Calculated properties

Within PBEsol ΔSCF on r2SCAN+rVV10 geometries, a surface Ir atom (bonded to 9 Ir, and to Cl of the adsorbate; 1.2 Å below the adsorbate-free surface's top heavy atom; one of 2 alike) beside reacted NbCl5 (split into Cl4Nb (on Ir and O) and Cl (on Ir)) on (2×2) phase of fcc-site O on Ir(111) at 1/4 ML coverage (coverage = 0.98/nm2) (remark: its lab check passed, but had no case like this; other products may be lower) is found to have an Ir 4f7/2 core-level binding energy (CLBE, Fermi-level reference, aligned to one measured peak) of 60.64 eV and an Ir 4f7/2 chemical shift referenced to the substrate's own Ir 4f7/2 line of -0.17 eV.